Simulation summary

Formula & Theory & new Sb–H bond length in the first product [Å] & Mayer bond order of the new Sb-H bond in the first product & Hirshfeld charge of Sb in the first product [e] & Length of the new silicon–nitrogen bond in the second reaction product [Å] & MBO of the newly formed Si–N bond in product 2 & Hirshfeld charge of the reaction-site Si atom in the second product [e] \\
\hline
gas-phase metathesis reaction Sb(N(CH₃)₂)3 + Si₂H₆ ⟶ SbH(N(CH₃)₂)2 + CH₃N(CH₃)SiH₂SiH₃ & ωB97X-D3(BJ) & 1.71 & 0.96 & 0.37 & 1.72 & 1.12 & 0.26 \\